Simulation summary

[transition-state theory on HSE06-D3(BJ)//r2SCAN+rVV10] α-cristobalite SiO2(101) with 4.9 single silanols per nm², etch step (*O)3Si(SH) + HF(g) → (*O)2SiF(SH) + *OH (HF breaking the Si-O back bond), 1.63 nm² cell (remark: r2SCAN+rVV10 missed its lab check on barriers): log₁₀ of the barrier-crossing rate (s⁻¹ per free site) from the gas phase at 25 °C and 1 Torr = -12.8, log₁₀ of the barrier-crossing rate (s⁻¹ per free site) from the gas phase at 250 °C and 1 Torr = -6.4, log₁₀ of the barrier-crossing rate (s⁻¹ per free site) from the gas phase at 600 °C and 1 Torr = -3.0, common logarithm of the rate coefficient in s⁻¹ for crossing the barrier from the adsorbed state at 25 °C = -11.2, common logarithm of the rate coefficient in s⁻¹ for crossing the barrier from the adsorbed state at 250 °C = -1.3, common logarithm of the rate coefficient in s⁻¹ for crossing the barrier from the adsorbed state at 600 °C = 3.9
[PBEsol + Boltzmann transport with a constant mean free path] LiYCu2P2 (P-3m1), r2SCAN structure (remark: the same calculation in r2SCAN missed its lab check): Hall carrier density at 295 K from the absolute value of the average Hall coefficient = 0.713 ×10²² cm⁻³, ratio of Hall mobility to mean free path (in nm) at 295 K = 1.40 cm2/V·s
[HSE06 (relaxed in HSE06)] substitutional nitrogen impurity (N_O) in amorphous InGaZnO4, at an O site originally bonded to Zn at 1.92 Å, Zn at 1.95 Å, In at 2.09 Å, Zn at 2.22 Å (remark: a learned potential made the glass; not checked against measurements, and a related check on crystals missed; one site in one model): effective electron–electron correlation energy U = 0.40 eV
[HSE06 ΔSCF on r2SCAN+rVV10 geometries] surface-hydroxylated (0001) α-Al2O3 (areal density of bridging OH = 15.3 nm⁻²), Al atom (bonded to C and 2 Cl, and to O of the surface) of intact adsorbed AlMeCl2, coverage 0.73 per nm² (remark: its lab check passed, but had no case like this; its calibration, in a metal, may not carry over): Al 2p3/2 core-electron binding energy (CEBE) from the adsorbate-free substrate's vacuum level on a scale anchored to one measured line = 78.62 eV
[r2SCAN+rVV10 on r2SCAN geometries] extra Mo atom in hydrogenated amorphous silicon carbide (SiC:H) with 42% H, mean over cells' lowest sites (remark: not checked against measurements; the glass is a bond-switching model; inside a band): (+2/+1) defect level above the top of the valence band = -0.02 eV
[RPBE] N2H4 adsorbed on a bare CoSi2(111) slab with a Si-Co-Si surface trilayer, coverage 0.91 per nm², intact: shortest N-Si bond length between adsorbate and surface = 2.01 angstrom
[DD-RSH-CAM] zinc-blende GaAs (F-43m), Sb on Ga's site: d_min(Sb–As), q = +2 = 2.58 angstrom, Sb displacement from the ideal lattice site, charge state +2 = 0.05 angstrom, d_min(Sb–As), q = +1 = 2.62 angstrom, Sb displacement from the ideal lattice site, charge state +1 = 0.10 angstrom, d_min(Sb–As), q = 0 = 2.63 angstrom, Sb displacement from the ideal lattice site, charge state 0 = 0.76 angstrom
[ωB97X-D3(BJ)] gaseous BCl2(Me-amd), name: dichloro(N,N'-dimethylacetamidinato)borane: ZPVE = 3.805 eV
[r2SCAN+rVV10] freestanding (110)-oriented HfO2 thin film 8 cation layers thick, cut from the ferroelectric orthorhombic Pca2_1 phase, polar axis c, with 1 × (3 O replaced by 2 N) on each face per 36 Å² cell (remark: not checked against measurements): expansion (+) or contraction (−) of the 1–2 cation layer spacing relative to bulk (numbering starts at the outermost layer, both faces averaged) = -15.1 %, expansion (+) or contraction (−) of the 2–3 cation layer spacing relative to bulk (numbering starts at the outermost layer, both faces averaged) = 2.4 %, expansion (+) or contraction (−) of the 3–4 cation layer spacing relative to bulk (numbering starts at the outermost layer, both faces averaged) = 0.4 %, expansion (+) or contraction (−) of the 4–5 cation layer spacing relative to bulk (numbering starts at the outermost layer, both faces averaged) = -0.1 %
[harmonic transition-state theory on rev-vdW-DF2] scission of surface-bound CCHCHCO into surface-bound CHCHC and CO on Ru(0001) (remark: this method missed its lab check on barriers; the saddle is mainly another motion than the bond's breaking): log10 of the forward rate coefficient in s⁻¹ at 200 °C = 5.0, log10 of the forward rate coefficient in s⁻¹ at 300 °C = 6.5, log10 of the forward rate coefficient in s⁻¹ at 400 °C = 7.5, log10 of the reverse rate coefficient in s⁻¹ per surface site at 300 °C, for unit coverages of the reacting species = 2.2
[DFT-HSE06] a C dangling bond (backed by three Si) near the interface of SiO2 on the polar faces of 4H-SiC (model 4), 1.0 Å into the 4H-SiC from interface 2, the C face, (000-1), of 4H-SiC against SiO2 (remark: one site in one model): net spin moment, q = 0 = 1 μB, shortest bond distance from the C atom, to a neighbouring Si, charge state 0 = 1.834 angstrom, intrinsic atomic orbital (IAO) partial charge of C in charge state 0 = -0.84 e, largest atomic Hirshfeld spin population, on C, charge state 0 = 0.59 μB
[r2SCAN ΔSCF on r2SCAN+rVV10 geometries] Mo(110), with half a layer of O in threefold hollows (2×1), surface O atom (bonded to 3 Mo, and to In of the adsorbate; level with the adsorbate-free surface's top heavy atom) beside intact adsorbed InMe3, coverage 0.89 per nm² (remark: its lab check passed, but had no case like this; at best metastable, as a reacted form is lower): oxygen 1s electron binding energy below the Fermi level after calibration against a single experimental peak = 530.37 eV